## In2PAs (Cm), (010) surface, 6.3 Å film
HSE12 results
calculated band gap: 1.32 eV

## Cs2LiCrBr6 (P-3m1)
HSE06 results
calculated band gap: 2.86 eV

## Pd3CuIn2 (P4/mmm), (110) surface, 6.9 Å film
r2SCAN results
calculated band gap: 0.00 eV

## orthorhombic potassium cyanide (Pmmn), (0 0 1) surface plane, film thickness 21.1 Å
HSE06 results
calculated band gap: 6.33 eV